Simulation summary

r2SCAN run on AuLaSe2 [#58], biaxial ε∥ = -4.5%, (010) plane finished: ΔE vs. the undeformed cell = 13.08 meV atom⁻¹, average in-plane normal stress (+ tensile, − compressive) = -1.681 GPa
mBJ run on Be3S2Se2Zn [#160] finished: electron effective mass = 0.42 mₑ
DD-PBE0 run on HfO4Sn [#119] finished: calculated minimum vertical band gap = 6.086 eV
LDA run on Cd3PbTe4 [#25] (remark: without LO-TO splitting) finished: highest phonon wavenumber at q = 0 (without LO–TO splitting) = 157 cm-1
PET-MAD-S 1.6 (machine-learned potential) run on Cd2CuGaSe4 [#82] finished: cell volume per atom = 25.1 Å³/atom
PBEsol+D3 run on MgZn5 [P-6m2] finished: cell volume per atom = 14.5 Å³/atom
HSE06 run on InNZr2 MAX phase finished: average DOS within approximately ±0.2 eV of the Fermi level = 0.333 states/eV per atom
GFN1-xTB (tight binding) run on CSi5 [#119] finished: cell volume per atom = 17.9 Å³/atom